Within PBEsol ΔSCF on r²SCAN+rVV10 geometries, a surface Al atom (bonded to 3 O, and to Cl of the adsorbate; 0.2 Å above the adsorbate-free surface's top heavy atom; one of 3 alike) beside reacted SiHCl3 (split into Cl2HSi (on Al and O) and Cl (on Al)) on clean α-Al2O3(0001) surface (adsorbed at a surface density of 0.73 × 10¹⁴ per cm²) (remark: its lab check passed, but had no case like this; other products may be lower) is found to have an Al 2p3/2 CLS relative to the substrate component of 0.33 eV.
Within r²SCAN ΔSCF on r²SCAN+rVV10 geometries, a surface Al atom (bonded to 6 Ni and 2 Al, and to O of the adsorbate; 0.2 Å above the adsorbate-free surface's top heavy atom) beside intact adsorbed Si(OEt)4 on bare NiAl (110) substrate (adsorbed at a surface density of 1.08 × 10¹⁴ per cm²) (remark: its lab check passed, but had no case like this; partly dissociated, with a bond stretched by over 18%) is found to have an Al 2p3/2 CLS relative to the substrate component of 0.46 eV, an Al 2p3/2 CLS in the initial-state approximation, relative to the substrate peak of 0.48 eV and an Al 2p3/2 core-level shift from the substrate line (final-state part only) of -0.02 eV.